Simulation summary

When Na8Sn4O11 in P1 is calculated with DFT-r2SCAN, the NN Sn–O separation is 2.09 Å and the NN Na–O separation is 2.28 Å.